InSbS$_{3}$ (space group Pnma, No. 62) by r2SCAN+rVV10 -> formation energy -0.56 eV/atom
Rb2Mg5As4 (space group Cmcm), interstitial H by DD-RSH-CAM -> charge-state transition level (+/-) referenced to the VBM 1.39 eV, charge-state transition level (+/-) under the CBM 1.03 eV
GeSb2Te4 (space group Pbam), (110) surface, ending in Sb over 2 Te, from the bulk band edges by r2SCAN+rVV10 -> ionisation energy 4.39 eV
Gd3GaO6 (space group Cmc21), (110) surface, ending in O over Gd, O and Ga, from the bulk band edges by r²SCAN -> electron affinity 1.28 eV
(001) MAB phase manganese aluminum boride surface, outermost layer half a layer of Mn, subsurface AlB$_{2}$ by r²SCAN -> local moment on the manganese atoms nearest the surface 3.35 Bohr magnetons
Y6SeO12 (space group R-3), Y vacancy, in equilibrium with the phases into which the crystal would decompose by r2SCAN with HSE06 band edges -> formation energy at the VBM for charge state +3 1.43 eV, formation energy at the VBM for charge state +2 2.19 eV, formation energy at the VBM for charge state +1 3.30 eV, formation energy at the VBM for charge state 0 4.82 eV, formation energy at the VBM for charge state -1 6.42 eV, formation energy at the VBM for charge state -2 8.20 eV
(001) Ba$_{2}$NdBiO$_{6}$ surface (space group C2/m, No. 12), outermost layer half a layer of Bi, subsurface 2 O by r²SCAN -> displacement of surface bismuth atoms away from the middle of the slab -0.11 Å
BiSbSe3 (space group Pnma), (103) surface, ending in Se (out of BiSbSe) over Sb, Se, Bi, Se and Se, from the bulk band edges by r2SCAN+rVV10 -> electron affinity 4.29 eV
η2-CuAl, single bismuth impurity atom by r²SCAN (remark: it replaces Al; with a chemical potential of -0.26 eV for the replaced atom) -> heat of solution ΔH$_{sol}$ from the pure element 1.85 eV
PtSe2 (space group R-3m) by r2SCAN+rVV10 -> exfoliation energy 21.1 meV/Å^2, energy of exfoliation 84 meV per atom, exfoliation energy E$_{exf}$ referenced to a more stable stacking sequence 22.2 meV/Å^2
Ag3Sn (space group I4/mmm), (101) surface, ending in half a plane of Sn over Ag by r²SCAN -> displacement of surface tin atoms away from the middle of the slab -0.26 Å
VMoTe$_{4}$ (space group Cm, No. 8) by r2SCAN+rVV10 -> formation energy -0.33 eV/atom